Calculated properties

Crystal  System  Theory  Remark  Electron optical mass [mₑ]  Bare plasma energy [eV]
P-doped Ge (Fd-3m, 3.12 at.% substitutional P, 1.4×10²¹ cm⁻³)  periodically repeated neutral dopants, lattice constants fixed at the undoped r2SCAN values, no SOC, L-point conduction band edge  HSE06 on r²SCAN geometries  this method missed its lab check; the sampled k-points may miss some valleys  0.206  3.03
1.5×10²¹ cm⁻³ Bi-doped Si3Ge (P-4m2 host, Ge-site dopant fraction 12.5%)  ordered alloy supercell, periodic charge-neutral doping, pristine r2SCAN lattice constants, SOC not included  LAK on r²SCAN geometries  the same calculation in HSE06 missed its lab check; the sampled k-points may miss some valleys  0.457  2.13
tellurium-doped 3C-SiC (F-43m) with [Te_C] = 7.6×10²⁰ cm⁻³ (1.56% of that sublattice)  periodic dopants in the neutral charge state, lattice vectors of the r2SCAN-relaxed undoped host, spin-orbit effects omitted  TASK on r²SCAN geometries  the same calculation in HSE06 missed its lab check  0.348  2.45
2H-MoSe2 (P63/mmc) with Re on 12.5% of the Mo sites (2.0×10²¹ cm⁻³)  bulk layered crystal, periodic array of neutral dopants, at the undoped r2SCAN+rVV10 lattice, no spin-orbit coupling  TASK on r²SCAN+rVV10 geometries  the same calculation in HSE06 missed its lab check; the band is ill-defined at some k-points; the sampled k-points may miss some valleys  0.867  1.79
Sn-doped InAs (F-43m, 6.6×10²⁰ cm⁻³, 3.7% of In sites substituted)  periodic dopant array, charge state q = 0, cell fixed to the undoped r2SCAN+rVV10 lattice, no SOC  TASK on r²SCAN geometries  the same calculation in HSE06 missed its lab check; the band is ill-defined at some k-points; the sampled k-points may miss some valleys  0.265  1.85
tetragonal SnO2 (P42/mnm) with 6.25% of the Sn atoms replaced by As (1.7×10²¹ cm⁻³)  periodic dopants in the neutral charge state, lattice vectors of the r2SCAN-relaxed undoped host, spin-orbit effects omitted  HSE06 on r²SCAN geometries  this method missed its lab check; the mass is rough, as the band is strongly mixed  0.430  2.35
InGaZnO4:Sn (R3m, 25% substitution on the In site, [Sn] = 3.1×10²¹ cm⁻³)  crystal with separate Ga and Zn layers, neutral dopants in a periodic supercell, undoped r2SCAN lattice parameters, without SOC  HSE06 on r²SCAN geometries  this method missed its lab check  0.608  2.64
InGaZnO4:Hf (R3m, 25% substitution on the Zn site, [Hf] = 3.1×10²¹ cm⁻³)  crystal with separate Ga and Zn layers, neutral dopants in a periodic supercell, undoped r2SCAN lattice parameters, without SOC  LAK on r²SCAN geometries  the same calculation in HSE06 missed its lab check  0.802  3.25
InP (F-43m) with Sn on 3.7% of the In sites (7.3×10²⁰ cm⁻³)  periodic array of neutral dopants, at the undoped r2SCAN+rVV10 lattice, no spin-orbit coupling  DFT-r2SCAN  the same calculation in HSE06 missed its lab check; the sampled k-points may miss some valleys  0.279  1.90
P63mc GaN containing 2.7×10²¹ cm⁻³ of Ge_Ga substitutional defects (6.25% of Ga sites)  periodic dopants in the neutral charge state, lattice vectors of the r2SCAN-relaxed undoped host, spin-orbit effects omitted  DFT-r2SCAN  the same calculation in HSE06 missed its lab check  0.636  2.44
Ge (Fd-3m) with Bi on 3.12% of the Ge sites (1.4×10²¹ cm⁻³)  periodic array of neutral dopants, at the undoped r2SCAN lattice, no spin-orbit coupling, conduction band edge taken at L  TASK on r²SCAN geometries  the same calculation in HSE06 missed its lab check; the sampled k-points may miss some valleys  0.195  3.11
Ti-substituted ZnO (P63mc, Zn-site dopant fraction 2.08%, dopant density 8.8×10²⁰ cm⁻³)  periodic dopants in the neutral charge state, lattice vectors of the r2SCAN-relaxed undoped host, spin-orbit effects omitted  LAK on r²SCAN geometries  the same calculation in HSE06 missed its lab check  0.538  2.13